formula & space group & system & theory & remark & result \\
\hline
initially bare monoclinic HfO2(-111), then modified (added HF: 0.8 per nm²) & - & recoil ejection of Hf from the surface, kick along the outward normal to the Hf atom, which has 6 Hf-O and 1 Hf-F bonds to the surface and lies 1.71 Å below the highest atom, 1.31 nm² cell at 0 K, one trajectory after a recoil of 25.3 eV, the departing fragment being the kicked atoms with any ligands that hung on them, less any that have broken away & r2SCAN molecular dynamics & - & force pulling the departing fragment back at t = 10.3 fs 6.38 eV/Å; force pulling the departing fragment back at t = 20.8 fs 7.98 eV/Å; force pulling the departing fragment back at t = 32.8 fs 8.16 eV/Å; force pulling the departing fragment back at t = 44.8 fs 8.92 eV/Å; force pulling the departing fragment back at t = 61.3 fs 8.53 eV/Å; force pulling the departing fragment back at t = 81.92 fs 6.28 eV/Å \\
the gas-phase protolysis Al(CH3CH(CH3)O)(CH3)2 + N2H4 → Al(CH3CH(CH3)O)(NH2NH)(CH3) + CH4 & - & - & transition-state theory with Eckart tunneling on ωB97M-V//ωB97X-D3(BJ) & this method missed its lab check on rates & decadic logarithm of the reaction rate constant in cm³ per molecule per second at 100 °C in the high-pressure limit -18.6; decadic logarithm of the reaction rate constant in cm³ per molecule per second at 200 °C in the high-pressure limit -18.0; decadic logarithm of the reaction rate constant in cm³ per molecule per second at 300 °C in the high-pressure limit -17.5; decadic logarithm of the reaction rate constant in cm³ per molecule per second at 400 °C in the high-pressure limit -17.1 \\
Pb2ZrTiO6 & R3m & Ir on Pb's site, on the 3a site with 9 O neighbours at a mean 2.77 Å & DFT-HSE06 & - & nearest-neighbor Ir-O distance (charge state 0) 1.97 angstrom; Δr(Ir) from the lattice site, q = 0 1.49 angstrom; nearest-neighbor Ir-O distance (charge state -1) 2.06 angstrom; Δr(Ir) from the lattice site, q = -1 1.57 angstrom \\
SiCl$_{4}$* → SiCl$_{3}$* + Cl* on the Si-terminated CoSi$_{2}$(111) surface with 1.3 iPr-amd/nm² preadsorbed & - & 1.49 nm² cell, iPr-amd: N,N'-diisopropylacetamidinate & r2SCAN+rVV10//rev-vdW-DF2 & the same calculation in rev-vdW-DF2 missed its lab check on clean surfaces' barriers; the saddle is mainly another motion than the bond's breaking & intrinsic activation energy of the surface step, from the adsorbed reactant 1.00 eV; E$_{TS}$ relative to the gas-phase reactant 0.53 eV \\
rutile titanium dioxide & - & defect pair of Ga replacing Ti and an interstitial H atom, charge -1, spin 1/2, about C1 symmetry, nucleus: Ti with 6 O at 1.86 to 2.05 Å, 2.88 Å from the atom with the most spin & DD-PBE0 on HSE06 geometries & not checked against measurements & e²qQ/h of ⁴⁷Ti 21.3 MHz \\
the reaction AlH(CH3)2* → AlH(CH3)* + CH3* on Al-terminated RuAl(100) precovered with 3.1 (Cp) per nm² & - & 1.61 nm² cell & harmonic transition-state theory on optB88-vdW//rev-vdW-DF2 & the same calculation in rev-vdW-DF2 missed its lab check on clean surfaces' barriers; no saddle, and the path may rise further & 300 °C reverse rate constant per site at unit coverages, log10(k/s⁻¹) 7.4 \\
reaction Rh(CH2CHCH2)(CO)2* → Rh(CO)2* + CH2CHCH2* on Si-terminated MnP-type RhSi(011) (axes b < a < c) precovered with 3.8 N(CH3)2 per nm² & - & periodic surface cell of 1.58 square nanometres & optB88-vdW//rev-vdW-DF2 & the same calculation in rev-vdW-DF2 missed its lab check on clean surfaces' barriers; the saddle is mainly another motion than the bond's breaking & intrinsic activation energy of the surface step, from the adsorbed reactant 0.59 eV; E$_{TS}$ relative to the gas-phase reactant -1.56 eV; transition-state energy relative to that on the clean surface, both referenced to the gas phase 1.12 eV \\
polar orthorhombic (Pca21) ZrO2 with Sr on 6.25% of the cation sites and Mo on 6.25% of the cation sites & - & stress-free, one quasi-random Zr28Sr2Mo2O64 cell, uniform polarization reversal with the polar and spacer layers swapping roles & r2SCAN+rVV10 & - & V/N$_{cation}$ at the transition state 34.72 Å3; calculated bandgap (at the transition state) 2.3 eV \\
Si(100)-(2×1):H with one H bonded to each Si of every dimer & - & band of the antisymmetric C-H stretch of CH3 bonded to C (2 modes per cell) at the reacting site after the step Si-H* + Hf(NEtMe)4 → Si-NEtMe* + HfH(NEtMe)3, slab model with a cell area of 1.2 nm² & r2SCAN+rVV10 & not checked against measurements; the product may have lower forms & integrated IR absorption intensity per cell, polarised along the surface normal 10 km/mol \\
gas-phase ion-pair formation e⁻ + GaCl2(hmds) → GaCl2⁻ + hmds⁺ (rearranged) + e⁻ & - & hmds: bis(trimethylsilyl)amido & ωB97M-V//ωB97X-D3(BJ) & not checked against measurements & thermochemical onset at 0 K 6.39 eV \\
clean Si(001)-(2×1) terminated by a layer of P & - & neutral Sb atom on Si's site, computational cell spanning 2.36 nm^2 & r2SCAN+rVV10 & this method missed its lab check; a carrier lies partly on the slab's underside; a state is metallic, and so sensitive to the k-mesh & E$_{seg}$ (9th → 2nd atomic layer), negative when favorable -0.56 eV; E$_{seg}$ (9th → 3rd atomic layer, between the dimer rows), negative when favorable -0.33 eV; fourth-layer between-row segregation energy relative to the ninth layer, negative if favourable -0.22 eV; E(layer 4, under a dimer row) − E(layer 9), negative if favorable 0.10 eV; E$_{seg}$(9→6), negative if favourable -0.03 eV \\
exchange reaction SiH$_{2}$ClCH$_{2}$CH$_{3}$(g) + Zn(C$_{2}$H$_{5}$)$_{2}$(g) → SiH$_{2}$(CH$_{2}$CH$_{3}$)$_{2}$(g) + Zn(C$_{2}$H$_{5}$)Cl(g) & - & - & r2SCAN-D4//ωB97X-D3(BJ) & not checked against measurements & reaction enthalpy ΔH$_{r}$ (298 K) -67.2 kJ mol⁻¹ \\
Ti2CN & I41/amd & Mn on N's site, an ordered alloy & DFT-r2SCAN & not checked against measurements & solution energy of Mn relative to bulk Mn and N$_{2}$ 7.99 eV \\
Ge at an Ti site in a-Ti$_{42}$Si$_{8}$N$_{50}$ & - & avg. over sites & RPBE on r2SCAN geometries & not checked against measurements; a learned potential made the glass; some hops don't start from their lowest state; sites were chosen for an easy hop of the host's atom & defect-pair binding energy with a neighbouring V_Ti (positive: attractive, negative: repulsive) 0.34 eV \\
reaction Ni(acac)* + H* → Ni* + Hacac* on Al-terminated Ni2Al3(10-11) & - & Hacac: acetylacetone (enol), acac: acetylacetonate & RPBE//rev-vdW-DF2 & this method puts whole depositions too far uphill & reaction energy for separately adsorbed reactants and products 0.72 eV \\
amorphous indium-gallium oxide (1:1 In:Ga) & - & O atom (bonded to 1 In and 2 Ga; 3.97 Å from the defect) at interstitial H (charge -1; as H on metal; nearest metals In at 1.8 Å, In at 2.2 Å, In at 2.5 Å, Ga at 3.0 Å and Ga at 3.2 Å) & LAK on r2SCAN geometries & such values missed their lab check; a learned potential made the glass; usually not the lowest form at this charge & ¹⁷O QCC (C_Q) 3.89 MHz \\
hydrogen interstitial close to the amorphous La$_{2}$O$_{3}$/amorphous HfO$_{2}$ interface & - & on the a-La$_{2}$O$_{3}$ side, 1.2 Å from interface 1, bonds: 1 O at charge +1, 3 La at charge -1, Fermi level at the valence band maximum of a-La$_{2}$O$_{3}$, chemical potential from H$_{2}$ molecules & DFT-HSE06 & one site in one model; includes a wider rearrangement of the stack; not checked against measurements & defect formation energy E$_{f}$ for q = +1 -3.19 eV \\
AlN(0001) (0.75 ML OH + 0.25 ML H$_{2}$O, occupying all Al top sites) & - & in-plane supercell area: 1.00 nm2 & HSE06//r2SCAN+rVV10 & the polar slab has an unscreened field & VBM of the upper half of the slab vs. vacuum -7.54 eV; conduction band minimum of the slab's upper half relative to vacuum -1.61 eV \\
gas-phase dissociative ionization e⁻ + GaMe2(hmds) → GaMe(hmds) + CH3⁺ + 2 e⁻ & - & hmds: bis(trimethylsilyl)amido & r2SCAN-D4//ωB97X-D3(BJ) & not checked against measurements & thermochemical onset at 0 K 13.11 eV \\
vacancy-compensated La-doped Pca2₁ ZrO$_{2}$, La on 6.25% of cation sites and vacancies on 1.56% of O sites & - & ε = +2% (biaxial), (111) film, Zr$_{30}$La$_{2}$O$_{63}$ SQS supercell, uniform P reversal, oxygen moving across the cation planes via a Pbcm structure & r2SCAN+rVV10 & not checked against measurements & polarization reversal barrier 135.1 meV per formula unit; total energy change on polarization reversal with the dopant configuration frozen 0.3 meV per formula unit; spontaneous polarisation along c, taken as half the switched charge 69.7 μC cm⁻²; out-of-plane component of the spontaneous polarization (P$_{s}$) 39.6 μC cm⁻² \\
α-cristobalite SiO$_{2}$(101) with a single-silanol density of 4.9 nm⁻² & - & reaction O-Ge(OEt)3* + H2O → O-Ge(OH)(OEt)2* + EtOH (co-reactant's ligand exchange; following O-H* + Ge(OEt)4 → O-Ge(OEt)3* + EtOH; the grafted Ge is bonded to one O of the surface), computational cell spanning 1.63 nm^2 & transition-state theory on HSE06-D3(BJ)//r2SCAN+rVV10 with a ωB97M-V cluster correction & r2SCAN+rVV10 missed its lab check on barriers; a higher saddle may lie on the way; the products lie above the transition state & common logarithm of the rate coefficient in s⁻¹ for reaction from the adsorbed state at T = 300 °C 3.4; common logarithm of the rate coefficient in s⁻¹ for reaction from the adsorbed state at T = 400 °C 4.6 \\
amorphous In-Ga-Zn-O (In:Ga:Zn = 3:1:1) & - & O atom (bonded to 2 In, 1 Ga and 1 Zn at 1.97 to 2.21 Å), pristine, quenched model 8 & HSE06 on r2SCAN geometries & such values missed their lab check; a learned potential made the glass & ¹⁷O QCC (C_Q) -2.51 MHz \\
Ni3Si & Pm-3m & Zr migration by the vacancy mechanism, on Ni's site, paired with a vacancy of Ni & RPBE on r2SCAN geometries & not checked against measurements; activation energies built on it missed their lab check & barrier to long-range 3D migration 1.11 eV; energy of the highest solute–vacancy exchange transition state above the lowest-energy solute–vacancy pair 1.11 eV \\
Si/Sn co-substituted Pca2₁ HfO$_{2}$ (Si on 6.25% of cation sites, Sn on 6.25% of cation sites) & - & 0 GPa, one Hf$_{28}$Si$_{2}$Sn$_{2}$O$_{64}$ quasirandom supercell, spatially uniform +P to −P switching, tetragonal pathway & DFT (LDA) & the same calculation in r2SCAN+rVV10 missed its lab check; the polar phase is strongly distorted; the tetragonal structure is distorted; real films switch at far lower fields & intrinsic E$_{c}$ from the steepest slope of the path (forward) 11.0 MV/cm; E$_{c}$,int from the path's maximum slope, backward direction 10.9 MV/cm \\
near-interfacial V_Si center in an Al$_{2}$O$_{3}$-on-Si(001) stack & - & Al$_{2}$O$_{3}$/Si(001) interface 1 at the upper face of the Si, 4.6 Å deep in Si, site with Si coordination number 4 & DFT-r2SCAN & one site in one model; a metastable level in HSE06; the defect moves or rebonds away from this site; a nearby site is lower; a lower state of another sort isn't counted; includes a wider rearrangement of the stack; not converged with the cell's size; the same calculation in HSE06 missed its lab check & -1/-2 trap level above the silicon valence band edge 0.39 eV \\
(Sc, V)-codoped t-Hf$_{0.5}$Zr$_{0.5}$O$_{2}$ (P42/nmc) with dopants on 9.38% and 9.38% of cation sites, respectively & - & 0 GPa, Hf$_{13}$Zr$_{13}$Sc$_{3}$V$_{3}$O$_{64}$ quasirandom supercell, single configuration & DFT-r2SCAN & the same calculation in r2SCAN+rVV10 missed its lab check & relative energy (polar Pca2_1 phase = 0) -17.0 meV per formula unit \\
Si–Si cleavage through NH$_{3}$-assisted water attack on SiH(SiH$_{3}$)(OH)-SiH$_{3}$ (a molecular model of silicon) in aqueous solution & - & 3 extra explicit H2O, [etchant] = 1 M, associative pathway & ωB97M-V/C-PCM//B3LYP-D4 & this method missed its lab check; the change with temperature is unreliable & log10 of the per-bond transition state theory rate in s⁻¹ at 80 °C in 1 M etchant 3.5 \\
amorphous phase of GeSe$_{2}$ & - & reaction Se-Se + CH3OH → Se-OCH3 + H-Se of one molecule with one Se-Se bond, at one typical 2.35 Å bond, attacked Se bonded to 1 Se and 1 Ge, leaving Se bonded to 1 Se and 1 Ge at 97° to the bond & transition-state theory on r2SCAN+rVV10 & not checked against measurements; a learned potential made the glass; may be several orders of magnitude too high; no tunnelling or back reaction & log10 of the first-order rate constant in s⁻¹ at 25 °C for a molecule adjacent to the bond -29.1 \\
initially bare amorphous InGaZnO4, then modified (added HCl: 3.4 per nm²) & - & recoil ejection of Cl from the surface, kick along the outward normal to the Cl atom, which has 1 Cl-In bond to the surface and lies 0.01 Å below the highest atom, 1.16 nm² cell at 0 K, one trajectory after a recoil of 4.921 eV & r2SCAN molecular dynamics & the fragment may still share charge with the slab where its flight was stopped; a learned potential made the glass & peak pull-back force F$_{max}$(Cl) 1.87 eV/Å; outward normal displacement of Cl at peak force 0.80 angstrom; ejection angle from the surface normal as the Cl clears the surface 25 degrees; in-plane kinetic energy of Cl on leaving the surface 0.26 eV; total kinetic energy of the slab atoms at the moment the Cl comes clear 0.23 eV; maximum substrate atom displacement at the moment of Cl escape 0.63 angstrom \\
transition state of the gas-phase oxidative addition IrCp + NH3 → IrH(NH2)Cp & - & via the spin-triplet route & ωB97X-D3(BJ) & - & length of the breaking N–H bond 1.41 angstrom; Mayer bond order (MBO) of the N–H bond being broken 0.40; r_Ir–N (forming bond) 2.02 angstrom; forming-bond Ir-N Mayer BO 0.72; r_Ir–H (forming bond) 1.68 angstrom; forming-bond Ir-H Mayer BO 0.60 \\
amorphous indium-gallium oxide (1:5 In:Ga) & - & In atom (bonded to 6 O; 3.85 Å from the defect) at an O vacancy (charge +2; the missing O was bonded to 3 Ga; nearest metals Ga at 2.1 Å, Ga at 2.3 Å, Ga at 2.7 Å, Ga at 2.7 Å and Ga at 3.8 Å) & LAK on r2SCAN geometries & such values missed their lab check, which had only other elements; a learned potential made the glass & ¹¹⁵In NMR quadrupolar coupling parameter C_Q -227 MHz \\
amorphous In-Ga-Zn-O (In:Ga:Zn = 1:1:2) & - & In atom (with a share of the trapped electrons; neighbours O at 2.14, 2.24, 2.25 and 2.50 Å; nearest metal Zn at 2.92 Å; 3.23 Å from the defect) at interstitial H (charge -1; as a hydroxyl; nearest metals Zn at 2.4 Å, Zn at 2.5 Å, Zn at 2.5 Å, Ga at 2.5 Å and Zn at 2.9 Å) & LAK ΔSCF on r2SCAN geometries & not checked against measurements; a learned potential made the glass; it may ionize in a larger cell; metals trap two of the electrons, and in HSE06 such forms are almost never as stable as charge +1; without the cell's charged background, about 0.2 eV higher per unit of positive charge & In 3d BE shift vs. mean In BE of the defect-free film -1.18 eV \\